Simulation summary

When GaAl7Sb2As6 (Pmm2) is calculated with r²SCAN, the E_form is -0.48 eV/atom.
When Al1 Ca1 Cu1 (Pnma, orthorhombic) is calculated with HSE (remark: doubtful: it includes the strain energy of another functional's geometry), the E_form is -0.27 eV/atom.
We ran r²SCAN on Cs2OsCl6 (cesium hexachloroosmate(IV)) (Fm-3m, cubic) and found that its E_form is -1.46 eV/atom.
When NiCuSn2 (P-3m1) is calculated with GGA-PBEsol, the E_form is -0.19 eV/atom.